DFT results

formula, symmetry, system, theory, remark, lowest zone-centre optic mode frequency (negative when imaginary) [cm-1]
hexagonal YGa2 intermetallic, "P6/mmm, hexagonal", -, DFT-PBEsol, doubtful: two programs disagree under PBEsol, 44.19
delafossite CuInO2, "R-3m, rhombohedral", -, PBEsol+D3, -, 114.2
GaAl2, I4/mmm, at 4 GPa, PET-OMat-S (machine-learned potential), -, 72.33
Li2AuCl3, P-3m1, -, SevenNet-l3i5 (machine-learned potential), -, -80.02
trigonal ordered Cd0.5Hg0.5S, "P3m1, trigonal", "biaxial ε_∥ = +1.6%, (10-10) plane", DFT (LDA), -, 30.59
ordered InTe0.5Se0.5, -, "two-dimensional (2D) nanosheet, in-plane strain: +1.5%, biaxial", DFT-r2SCAN, -, 35.33
RuPt, P4/mmm, on the lattice of FeRu, MACE-MPA-0 (machine-learned potential), -, 238.3
monoclinic Mg2HgIn2Pb intermetallic, "Pm, monoclinic", -, MACE-MPA-0 (machine-learned potential), -, 16.37